DFT results

When H at the Σ9 (114)[1-10] symmetric tilt grain boundary in fcc Ir (0.8 solute atoms per nm²) is calculated with DFT (r2SCAN) (remark: this method missed its lab check; a lower structure may exist), the segregation energy from its most stable site in bulk Ir (negative if bound) (most stable site) is -0.80 eV.